formula & system & method & remark & avg. bond length (stretching bonds) [Å] \\
\hline
OH-terminated α-cristobalite SiO$_{2}$(101) with 4.9 single Si-OH groups per nm² & band of the O-H stretch of hydrogen-bonded OH bonded to Si (one mode per cell) at the reacting site after the step O-HfI3* + NH3 → O-HfI2(NH2)* + HI (earlier: HfI4 binds at O-H and loses I as HI), 1.6 nm² cell & rev-vdW-DF2 & the product may have lower forms & 1.007 \\
amorphous InGaZnO4 with 6.9 OH per nm² & band of the C-C stretch of CH3 bonded to C (mixed with the rock of CH3 bonded to C; antisymmetric N-C stretch of CH2 bonded to C and N; the higher in wavenumber of 2 such; one mode per cell) at the reacting site before the step O-H* + O-SiH2(NEt2)* → (O)2SiH2* + HNEt2 (earlier: SiH2(NEt2)2 binds at O-H and loses NEt2 as HNEt2), 1.2 nm² cell & rev-vdW-DF2 & one small patch, and a learned potential made the glass & 1.526 \\
β-Si$_{3}$N$_{4}$(0001) with 6.0 NH$_{2}$/nm² and 6.0 NH/nm² & band of the antisymmetric N-H stretch of weakly hydrogen-bonded NH2 bonded to Si (one mode per cell) at the reacting site after the step N-HfCl3* + N2H4 → N-HfCl2(NHNH2)* + HCl (earlier: HfCl4 binds at N-H and loses Cl as HCl), 1.5 nm² cell & rev-vdW-DF2 & the product may have lower forms & 1.020 \\